DFT results

Q: What does PET-MAD-S 1.6 (machine-learned potential) give for Ta2WCN2 (space group Cm, No. 8)?
A: The formation energy per atom is -0.8 eV/atom.